Computed values

| crystal | space group | method | largest spin moment within a sphere without 4f moments [μB] | mean spin splitting in the top 1 eV of filled states [eV] | mean spin splitting in the bottom 1 eV of empty states [eV] | largest spin polarisation of a current [%] | best other order less best altermagnet [meV per magnetic atom] |
|---|---|---|---|---|---|---|---|
| HoFe5P3 | Pnma | DFT-r2SCAN | 2.90 | 0.023 | 0.015 | 7 | 26 |